Computed values

When a neutral missing S atom (site 2 of 4) in TaW₂S₄Se₂ (Cm) (27-atom simulation cell, with respect to the elemental phases) is calculated with MACE-MPA-0 (machine-learned potential) (remark: doubtful: it includes the strain energy of another functional's geometry), the defect formation energy is 2.61 eV.

We ran OFR2 on a neutral missing Pb atom (site 4 of 4) in Pb₄SnSeTe₄ (I4mm) (30-atom simulation cell, with respect to the elemental phases) (remark: doubtful: it includes the strain energy of another functional's geometry) and found that its defect formation energy is 2.06 eV.

When a neutral Al antisite on the Zn site in Mg₂Zn₃Al (R3̄m) (24-atom simulation cell, with respect to the elemental phases) is calculated with PET-MAD-S 1.6 (machine-learned potential), the defect formation energy is 0.34 eV.

We ran hybrid DFT (HSE06) on a neutral P-on-Ga antisite (site 1 of 4) in Ga8NP7 (R3) (32-atom cell, from the pure elements) (remark: doubtful: it includes the strain energy of another functional's geometry) and found that its defect formation energy is 1.76 eV.

When a neutral Zn antisite on the Ti site in Ti₂NbZn (P4/mmm) (32-atom simulation cell, with respect to the elemental phases) is calculated with DFT (r2SCAN), the defect formation energy is 0.19 eV.

We ran DFT (r2SCAN) on a neutral In vacancy (4-fold site) in In2CuAu3Sn3 (P3m1) (36-atom cell, from the pure elements) and found that its defect formation energy is 0.76 eV.

We ran r²SCAN+rVV10 on a neutral missing Ti atom (11-fold site) in Ti₂Al (P6₃/mmc) (Al-rich limit, 36-atom supercell) and found that its defect formation energy is 1.57 eV.

When the neutral Kr interstitial in KInH (R3̄m) (24-atom simulation cell, with respect to the elemental phases) is calculated with hybrid DFT (HSE06) (remark: doubtful: it includes the strain energy of another functional's geometry), the defect formation energy is 0.53 eV.

When a neutral Al antisite on the Pd site in La₂Ir₃PdAl₄ (P4̄m2) (40-atom simulation cell, with respect to the elemental phases) is calculated with PET-MAD-S 1.6 (machine-learned potential), the defect formation energy is 1.07 eV.

When a neutral Al interstitial in SrMg2Au4Al (R-3m) (32-atom cell, from the pure elements) is calculated with vdW-DF-C09 (remark: doubtful: it includes the strain energy of another functional's geometry), the defect formation energy is 0.36 eV.

When a neutral Te-on-Ge antisite in Y8Ge3SbTe4 (R-3m) (32-atom cell, from the pure elements) is calculated with DFT (PBEsol), the defect formation energy is -0.94 eV.

We ran rVV10 on a neutral missing W atom (site 2 of 3) in Ta₂W₃S₉Se (R3m) (45-atom simulation cell, with respect to the elemental phases) and found that its defect formation energy is 4.78 eV.